Computed values

near-interface V_As–H defect at Al2O3 on the cation-terminated In0.5Ga0.5As(001) surface, 2.0 Å inside In0.5Ga0.5As from interface 1, the cation-terminated top In0.5Ga0.5As (001) surface capped by Al2O3 / HSE06 hybrid DFT (remark: one site in one model; includes a wider rearrangement of the stack; not checked against measurements) / binding energy (positive if bound) relative to interstitial H 7.3 Å into the In0.5Ga0.5As, Fermi level at mid-gap of In0.5Ga0.5As: 0.72 eV / energy to release H into an interstitial site 7.3 Å into In0.5Ga0.5As, Fermi level at the In0.5Ga0.5As conduction-band minimum: 1.24 eV